compound & system & functional & remark & result \\
\hline
Ge–Si oxidation reaction between ClO⁻ and the GeH(OH)2–SiH3 molecular cluster model of SiGe in aqueous solution & with 3 extra water molecules treated explicitly, 1 mol L⁻¹ etchant, oxidation via a multistep mechanism & r2SCAN-D4/SMD//B3LYP-D4 & this method missed its lab check; only the oxidant's O transfer was searched, and its Cl transfer may be much faster; ωB97M-V's barriers for Ge and SiGe are far above those from measured etch rates & effective activation Gibbs energy at 25 °C (maximum rise above the lowest preceding minimum, reactants included) 27.8 kJ mol⁻¹; log10 of the Eyring rate constant per bond (s⁻¹) at 25 °C and 1 M etchant 7.9 \\
cleavage of the Mo–O bond by HF in water for the MoO2(OH)-OMoO2OH cluster model of MoO3 & microsolvated by 2 extra waters, 1 mol/L etchant, metal binds the entering ligand first & PBE0-D3(BJ)/SMD//B3LYP-D4 & this method missed its lab check; the metal has fewer neighbors than in many solids, so may react far more easily than its film; the metal may hold too few waters; ωB97M-V's barriers on metals are below measured ones; forms with a further bridge, which can be much lower, were left out & effective activation Gibbs energy at 25 °C (maximum rise above the lowest preceding minimum, reactants included) 45.9 kJ mol⁻¹; log10 of the Eyring rate constant per bond (s⁻¹) at 25 °C and 1 M etchant 4.7 \\
Si(OH)2-O Si-O bond of the ring Si(OH)2O(SiH2O)2 (a strained SiO2 cluster model) cleaved by H3PO4 with H3O⁺ in water & associative mechanism, not the lowest pathway located, 3 additional explicit waters, preformed etchant complex at 1 mol/L & ωB97M-V/SMD//B3LYP-D4 & this method missed its lab check & effective activation Gibbs energy at 25 °C (maximum rise above the lowest preceding minimum, reactants included) 77.7 kJ mol⁻¹ \\
Si–O bond cleavage in Si(OH)3-OAs(OH)2 (a cluster model of As-doped oxide) by H2PO4⁻ in aqueous solution & 3 additional explicit waters, etchant concentration 1 mol/L, associative mechanism, alternative to the lowest-energy path located & r2SCAN-D4/SMD//B3LYP-D4 & this method missed its lab check & effective activation Gibbs energy at 25 °C (maximum rise above the lowest preceding minimum, reactants included) 55.6 kJ mol⁻¹ \\
the aqueous cleavage of the B-O bond of B(OH)2-OSi(OH)3 (a cluster model of borosilicate glass) by HF & 2 further explicit waters, etchant at 1 mol/L, associative path & r2SCAN-D4/SMD//B3LYP-D4 & this method missed its lab check & effective activation Gibbs energy at 25 °C (maximum rise above the lowest preceding minimum, reactants included) 46.9 kJ mol⁻¹; log10 of the Eyring rate constant per bond (s⁻¹) at 25 °C and 1 M etchant 4.6 \\
aqueous cleavage of the Ti-N bond of Ti(NH2)3-NHTi(NH2)3 (a cluster model of a nitrogen-rich nitride of Ti) by H3PO4 & 1 M etchant, 3 extra explicit solvent waters, competing path to the lowest found, bond from metal to incoming group forms first & ωB97M-V/C-PCM//B3LYP-D4 & this method missed its lab check; the metal has fewer neighbors than in many solids, so may react far more easily than its film; the metal may hold too few waters; ωB97M-V's barriers on metals are below measured ones; forms with a further bridge, which can be much lower, were left out & effective activation Gibbs energy at 25 °C (maximum rise above the lowest preceding minimum, reactants included) 57.5 kJ mol⁻¹ \\
the aqueous oxidation of the Si-Ge bond of Si(OH)3-Ge(GeH3)3 (a cluster model of SiGe) by HO2⁻ & 3 further explicit waters, etchant at 1 mol/L, multistep oxidation & ωB97M-V/C-PCM//B3LYP-D4 & this method missed its lab check; a structure keeps a stray imaginary mode; ωB97M-V's barriers for Ge and SiGe are far above those from measured etch rates & effective activation Gibbs energy at 25 °C (maximum rise above the lowest preceding minimum, reactants included) 33.6 kJ mol⁻¹; log10 of the Eyring rate constant per bond (s⁻¹) at 25 °C and 1 M etchant 6.9 \\
SiF3-PH2 + H2O, Si-P bond cleavage in aqueous solution (cluster model of phosphorus-doped silicon) & microsolvated by 3 additional waters, in pure water, associative channel & ωB97M-V/C-PCM//B3LYP-D4 & this method missed its lab check & effective activation Gibbs energy at 25 °C (maximum rise above the lowest preceding minimum, reactants included) 51.5 kJ mol⁻¹; log10 of the Eyring rate constant per bond (s⁻¹) in pure water at 25 °C 3.8 \\